Calculated properties

Ge1 Pd3 Sn2 in P21/c, No. 14 was studied in DFT-r2SCAN, where its formation energy equals -0.45 eV/atom.
Within DFT-r2SCAN, As4 B18 Hg1 P16 in P-42m, No. 111 is found to have a formation energy of -0.38 eV/atom.
Within DFT-PBEsol, MgZr2Cu2 in P4/mbm is found to have a formation energy of -0.13 eV/atom.
Au2 Nb3 in I4/mmm, No. 139 was studied in optB86b-vdW, where its formation energy equals -0.18 eV/atom.
CrPdP in P-62m was studied in DFT-PBEsol, where its formation energy equals -0.37 eV/atom.
Nb1 Pt1 Sn1 in F-43m, No. 216 was studied in DFT-r2SCAN, where its formation energy equals -0.42 eV/atom.
Be2 Hg1 Se3 in Cc, No. 9 was studied in r2SCAN+rVV10, where its formation energy equals -0.67 eV/atom.
MgIr8Ga7 in Pm-3m was studied in DFT-r2SCAN, where its formation energy equals -0.49 eV/atom.
Sb1 Sr1 Zr1 in P4/nmm, No. 129 was studied in r2SCAN+rVV10, where its formation energy equals -0.88 eV/atom.
La1 Ru3 Ta2 in P4/mmm, No. 123 was studied in DFT-r2SCAN, where its formation energy equals -0.38 eV/atom.
Mo8 N16 Sc3 in P63/mmc, No. 194 was studied in DFT-r2SCAN, where its formation energy equals -0.89 eV/atom.
Within DFT-r2SCAN, lithium metaplumbate in C2/c, No. 15 is found to have a formation energy of -1.58 eV/atom.